Relaxed structures from a DFT study of the reaction I* + H* → HI(g) (recombinative desorption) at the two atoms of one dimer (Si-I and Si-H) on otherwise Cl-covered Si(001)-2×1

They can include metastable forms, forms that only their symmetry keeps from distorting, and reference structures, such as a clean host or a free molecule. Many lattices were held, and may come from another functional. Learned potentials proposed many of the starting structures, and made any amorphous part.

A slab (14 Cl, 33 H, 1 I and 112 Si atoms), relaxed in r2SCAN+rVV10 with the first 64 atoms held:
160
Lattice="15.3748 0 0 0 15.3748 0 0 0 25" pbc="T T F"
H 1.922 0.789 6
H 5.766 0.789 6
H 9.609 0.789 6
H 13.453 0.789 6
H 1.922 3.055 6
H 5.766 3.055 6
H 9.609 3.055 6
H 13.453 3.055 6
H 1.922 4.633 6
H 5.766 4.633 6
H 9.609 4.633 6
H 13.453 4.633 6
H 1.922 6.899 6
H 5.766 6.899 6
H 9.609 6.899 6
H 13.453 6.899 6
H 1.922 8.476 6
H 5.766 8.476 6
H 9.609 8.476 6
H 13.453 8.476 6
H 1.922 10.742 6
H 5.766 10.742 6
H 9.609 10.742 6
H 13.453 10.742 6
H 1.922 12.32 6
H 5.766 12.32 6
H 9.609 12.32 6
H 13.453 12.32 6
H 1.922 14.586 6
H 5.766 14.586 6
H 9.609 14.586 6
H 13.453 14.586 6
Si 1.922 1.922 6.968
Si 5.766 1.922 6.968
Si 9.609 1.922 6.968
Si 13.453 1.922 6.968
Si 1.922 5.766 6.968
Si 5.766 5.766 6.968
Si 9.609 5.766 6.968
Si 13.453 5.766 6.968
Si 1.922 9.609 6.968
Si 5.766 9.609 6.968
Si 9.609 9.609 6.968
Si 13.453 9.609 6.968
Si 1.922 13.453 6.968
Si 5.766 13.453 6.968
Si 9.609 13.453 6.968
Si 13.453 13.453 6.968
Si 0 1.922 8.327
Si 3.844 1.922 8.327
Si 7.687 1.922 8.327
Si 11.531 1.922 8.327
Si 0 5.766 8.327
Si 3.844 5.766 8.327
Si 7.687 5.766 8.327
Si 11.531 5.766 8.327
Si 0 9.609 8.327
Si 3.844 9.609 8.327
Si 7.687 9.609 8.327
Si 11.531 9.609 8.327
Si 0 13.453 8.327
Si 3.844 13.453 8.327
Si 7.687 13.453 8.327
Si 11.531 13.453 8.327
Si 3.874 0 9.681
Si 7.659 0 9.683
Si 11.564 0 9.68
Si 15.344 0 9.682
Si 3.876 3.844 9.683
Si 7.655 3.843 9.682
Si 11.56 3.843 9.68
Si 15.343 3.844 9.682
Si 3.875 7.687 9.684
Si 7.653 7.687 9.682
Si 11.556 7.687 9.683
Si 15.342 7.687 9.682
Si 3.876 11.53 9.683
Si 7.655 11.531 9.682
Si 11.56 11.531 9.68
Si 15.343 11.531 9.682
Si 1.922 0 10.959
Si 9.614 0 10.958
Si 1.923 3.844 10.958
Si 9.607 3.842 10.957
Si 1.921 7.687 10.959
Si 9.602 7.687 10.963
Si 1.923 11.531 10.958
Si 9.607 11.532 10.957
Si 5.765 0 11.113
Si 13.452 0 11.116
Si 5.765 3.848 11.119
Si 13.45 3.841 11.112
Si 5.765 7.687 11.12
Si 13.449 7.687 11.112
Si 5.765 11.527 11.119
Si 13.45 11.533 11.112
Si 1.923 1.922 12.278
Si 9.616 1.921 12.278
Si 1.923 5.765 12.28
Si 9.603 5.761 12.278
Si 1.923 9.609 12.28
Si 9.603 9.613 12.279
Si 1.922 13.452 12.279
Si 9.616 13.453 12.278
Si 5.765 1.922 12.509
Si 13.451 1.922 12.511
Si 5.767 5.769 12.523
Si 13.443 5.763 12.504
Si 5.766 9.605 12.523
Si 13.443 9.612 12.504
Si 5.765 13.453 12.509
Si 13.451 13.453 12.511
Si 0.084 5.76 13.747
Si 0.084 9.614 13.747
Si 0.092 1.921 13.757
Si 3.751 1.922 13.76
Si 7.783 1.919 13.751
Si 11.44 1.924 13.767
Si 3.746 5.77 13.77
Si 7.785 5.768 13.773
Si 11.43 5.774 13.754
Si 3.746 9.605 13.77
Si 7.785 9.607 13.773
Si 11.43 9.602 13.754
Si 0.092 13.453 13.758
Si 3.751 13.452 13.76
Si 7.783 13.456 13.75
Si 11.44 13.451 13.767
Si 0.711 0 14.969
Si 3.13 0 14.97
Si 8.398 0 14.968
Si 10.817 0 14.972
Si 0.707 3.844 14.968
Si 3.126 3.843 14.972
Si 8.399 3.833 14.97
Si 10.818 3.853 14.969
Si 0.684 7.687 14.953
Si 3.1 7.687 14.98
Si 8.429 7.687 14.985
Si 10.836 7.688 14.987
Si 0.706 11.529 14.967
Si 3.125 11.532 14.972
Si 8.399 11.541 14.969
Si 10.817 11.522 14.968
H 11.356 7.688 16.38
Cl 0.006 0 16.903
Cl 3.833 0 16.904
Cl 7.692 -0.001 16.9
Cl 11.517 0 16.908
Cl 0.002 3.844 16.902
Cl 3.823 3.836 16.909
Cl 7.69 3.772 16.9
Cl 11.511 3.905 16.909
Cl 3.722 7.689 16.94
Cl 15.318 7.688 16.876
Cl 0.001 11.527 16.901
Cl 3.82 11.54 16.91
Cl 11.511 11.471 16.909
Cl 7.689 11.6 16.899
I 7.635 7.687 17.307

A slab (14 Cl, 33 H, 1 I and 112 Si atoms), relaxed in r2SCAN+rVV10 with the first 64 atoms held:
160
Lattice="15.3748 0 0 0 15.3748 0 0 0 25" pbc="T T F"
H 1.922 0.789 6
H 5.766 0.789 6
H 9.609 0.789 6
H 13.453 0.789 6
H 1.922 3.055 6
H 5.766 3.055 6
H 9.609 3.055 6
H 13.453 3.055 6
H 1.922 4.633 6
H 5.766 4.633 6
H 9.609 4.633 6
H 13.453 4.633 6
H 1.922 6.899 6
H 5.766 6.899 6
H 9.609 6.899 6
H 13.453 6.899 6
H 1.922 8.476 6
H 5.766 8.476 6
H 9.609 8.476 6
H 13.453 8.476 6
H 1.922 10.742 6
H 5.766 10.742 6
H 9.609 10.742 6
H 13.453 10.742 6
H 1.922 12.32 6
H 5.766 12.32 6
H 9.609 12.32 6
H 13.453 12.32 6
H 1.922 14.586 6
H 5.766 14.586 6
H 9.609 14.586 6
H 13.453 14.586 6
Si 1.922 1.922 6.968
Si 5.766 1.922 6.968
Si 9.609 1.922 6.968
Si 13.453 1.922 6.968
Si 1.922 5.766 6.968
Si 5.766 5.766 6.968
Si 9.609 5.766 6.968
Si 13.453 5.766 6.968
Si 1.922 9.609 6.968
Si 5.766 9.609 6.968
Si 9.609 9.609 6.968
Si 13.453 9.609 6.968
Si 1.922 13.453 6.968
Si 5.766 13.453 6.968
Si 9.609 13.453 6.968
Si 13.453 13.453 6.968
Si 0 1.922 8.327
Si 3.844 1.922 8.327
Si 7.687 1.922 8.327
Si 11.531 1.922 8.327
Si 0 5.766 8.327
Si 3.844 5.766 8.327
Si 7.687 5.766 8.327
Si 11.531 5.766 8.327
Si 0 9.609 8.327
Si 3.844 9.609 8.327
Si 7.687 9.609 8.327
Si 11.531 9.609 8.327
Si 0 13.453 8.327
Si 3.844 13.453 8.327
Si 7.687 13.453 8.327
Si 11.531 13.453 8.327
Si 3.875 0 9.683
Si 7.659 0 9.684
Si 11.559 0 9.684
Si 15.343 0 9.681
Si 3.875 3.844 9.684
Si 7.654 3.842 9.68
Si 11.56 3.841 9.679
Si 15.338 3.845 9.685
Si 3.873 7.687 9.681
Si 7.662 7.687 9.681
Si 11.566 7.688 9.679
Si 15.342 7.687 9.682
Si 3.875 11.53 9.684
Si 7.654 11.532 9.68
Si 11.56 11.533 9.679
Si 15.338 11.529 9.685
Si 1.921 0 10.959
Si 9.608 0.002 10.968
Si 1.92 3.844 10.958
Si 9.607 3.838 10.952
Si 1.921 7.687 10.958
Si 9.614 7.689 10.956
Si 1.92 11.529 10.958
Si 9.606 11.537 10.951
Si 5.768 0 11.118
Si 13.452 0 11.114
Si 5.768 3.846 11.121
Si 13.444 3.85 11.12
Si 5.767 7.686 11.11
Si 13.454 7.686 11.116
Si 5.768 11.526 11.12
Si 13.444 11.523 11.121
Si 1.92 1.922 12.278
Si 9.611 1.927 12.287
Si 1.919 5.766 12.28
Si 9.649 5.76 12.264
Si 1.919 9.608 12.279
Si 9.65 9.617 12.268
Si 1.92 13.451 12.278
Si 9.615 13.45 12.282
Si 5.766 1.923 12.517
Si 13.449 1.922 12.508
Si 5.769 5.776 12.517
Si 13.421 5.771 12.52
Si 5.767 9.596 12.517
Si 13.421 9.602 12.519
Si 5.764 13.45 12.513
Si 13.451 13.452 12.507
Si 0.076 5.762 13.745
Si 7.809 5.761 13.732
Si 0.076 9.611 13.744
Si 7.806 9.594 13.735
Si 0.089 1.922 13.757
Si 3.748 1.922 13.76
Si 7.78 1.926 13.772
Si 11.441 1.932 13.767
Si 3.748 5.769 13.768
Si 11.419 5.863 13.796
Si 11.421 9.502 13.797
Si 3.747 9.603 13.768
Si 11.443 13.445 13.766
Si 0.09 13.452 13.757
Si 3.748 13.453 13.76
Si 7.781 13.455 13.762
Si 8.699 7.675 14.78
Si 8.447 11.517 14.919
Si 10.863 11.487 14.943
Si 0.707 0 14.968
Si 3.126 0 14.97
Si 8.408 0.001 14.975
Si 10.827 0 14.971
Si 0.704 3.848 14.966
Si 3.123 3.843 14.969
Si 8.434 3.858 14.952
Si 10.852 3.884 14.951
Si 0.674 7.687 14.952
Si 3.087 7.686 14.97
Si 0.703 11.526 14.965
Si 3.123 11.53 14.966
Si 11.031 7.681 15.297
Cl 0.004 -0.001 16.903
Cl 3.834 -0.002 16.904
Cl 0.003 3.846 16.902
Cl 3.833 3.842 16.905
Cl 11.507 3.883 16.909
Cl 7.707 3.97 16.896
Cl 3.695 7.688 16.947
Cl 15.326 7.69 16.881
Cl 0.003 11.528 16.902
Cl 3.837 11.529 16.904
Cl 7.715 11.478 16.899
Cl 11.499 11.49 16.908
Cl 7.702 15.366 16.913
Cl 11.521 15.372 16.91
I 7.503 7.713 17.246
H 7.56 9.377 17.241
